First-principles data

Q: What does r2SCAN give for CaLaPt2Ni6B2 (P6/mmm) (+2% biaxial strain in the (0001) plane)?
A: The volume is 14 Å³ per atom.

Task: estimate the SevenNet-0 (machine-learned potential) result for Mn14FeGa (Amm2).
Answer: energy of formation 0.0 eV per atom